Computed values

hybrid DFT (HSE06) predicts that Ba2MnNpS6 [C2/m, #12] has a computed electronic band gap of 0.31 eV. r2SCAN+rVV10 shifted to the HSE06 gap predicts that Rb2Mg3S4 [Ibam, #72] has a long-wavelength refractive index of 1.92, a high-frequency dielectric constant of 3.68, a refractive index at a wavelength of 589 nm of 1.97, a zero-frequency electronic birefringence Δn(0) of 0.006, a Δn(589 nm) of 0.006 and a V_d of 24. DFT (r2SCAN) predicts that Hf3Zr3NiSb2 [P-62m, #189] (remark: metallic, and in good metals electrons carry most of the heat) has a bulk/shear modulus ratio of 1.65, a speed of longitudinal sound waves of 4.85 km s⁻¹, a transverse elastic wave velocity v_t of 2.81 km s⁻¹, a mean sound velocity v_m of 3.12 km s⁻¹, a θ_Debye of 337 K and a minimum lattice thermal conductivity of 0.77 W m-1 K-1. r2SCAN+rVV10 gives C12H28O4P2PtS4 [P-1, #2] a closest H–C contact distance of 1.09 Å, a closest C–O contact distance of 1.47 Å, a closest P–O contact distance of 1.58 Å, a closest P–S contact distance of 2.02 Å and a closest Pt–S contact distance of 2.34 Å. DFT (r2SCAN) gives CaNi2Sn [R-3m, #166] a C11 of 186 GPa, a C12 of 84.6 GPa, a C13 of 21.0 GPa, a C33 of 85.3 GPa, a C44 of 17.1 GPa and a C14 of -2.6 GPa. DFT (r2SCAN) predicts that Pr2MoTe4O14 [P-1] has a hole eff. mass (a direction) of 1.1 m_0, a m_h* (16° from b*) of 11 m_0 and a hole effective mass at 17° from the normal to the ab plane of 20 m_0. DFT (r2SCAN) gives Ca2YCu9 [R-3m, #166] a real part ε_1 of the complex permittivity for 633 nm light of -8.6 and an imaginary part of the dielectric function at 633 nm of 10. DFT (r2SCAN) predicts that LaY2MgAu4 [R-3m, #166] has a L* (CIELAB colour) of 83, a CIELAB a* (+ red, − green) of 0.00, a b* (CIELAB color) of 17 and a C*_ab of 17. hybrid DFT (HSE06) predicts that Hf2ZrNi2Pd2Sb4 [Pm] has a computed E_g^SOC of 0.00 eV. r2SCAN+U gives Rb2PbCoO4 [I-4, #82] a principal component of the electric field gradient at the oxygen site of 11.6 ×10²¹ V/m², a η_Q(O) of 0.20, an O NQCC (absolute value) of 7.18 MHz and a maximum oxygen nuclear quadrupole resonance (NQR) frequency of 2.14 MHz. DFT (r2SCAN) gives TlMgGaO4 [R3m, #160] a CBM effective mass of 0.26 m_0. DFT (r2SCAN) gives Bi6CdO4(PO4)4 [P-1] an average partial charge on bismuth by Bader partitioning of 2.06 e, an average partial charge on cadmium by Bader partitioning of 1.44 e, an average partial charge on phosphorus by Bader partitioning of 3.86 e and an average partial charge on oxygen by Bader partitioning of -1.46 e.